Calculated properties

Calculations on the fourth transition state in the aqueous cleavage of the Ge-O bond of Ge(OH)3-OGe(OH)3 (a cluster model of GeO2) by oxalic acid (3 further explicit waters, etchant at 1 mol/L, associative path; at this point: H transfer) with B3LYP-D4/C-PCM yield a r(Ge–O_leaving) of 1.886 angstrom and an abs(ν_imag) of 220 cm⁻¹.